PET-OMAD-S (machine-learned potential) run on cubic Cu3AuN in Pm-3m, No. 221 finished: formation energy = 0.1 eV per atom
DFT (PBEsol) run on MgLi2SnSSe3 in Cm finished: theoretical minimum vertical band gap = 1.522 eV